Calculated properties

compound & symmetry & theory & remark & energy of mixing from TaAg2Cu and TaPd2Cu in the P4/mmm structure [meV/atom] \\
\hline
Ta2AgPd3Cu2 & I4/mmm & N12 & doubtful & 2.573 \\